Computed values

r2SCAN meta-GGA gives Sc4P3S in Cmmm (+1.6% biaxial strain in the (100) plane) a volume of 19 A^3/atom.
rev-vdW-DF2 gives monoclinic Hf₂ZrTiSe₈ in P2, No. 3 (under biaxial strain of -1.6% in the (100) plane) a volume of 24 A^3/atom.
DFT-LDA gives InB6Sb7 in R3 a volume of 19 A^3/atom.
DFT-LDA gives monoclinic HfTi₂N₃ in C2/m, No. 12 (under biaxial strain of +0.5% in the (010) plane) a volume of 10 A^3/atom.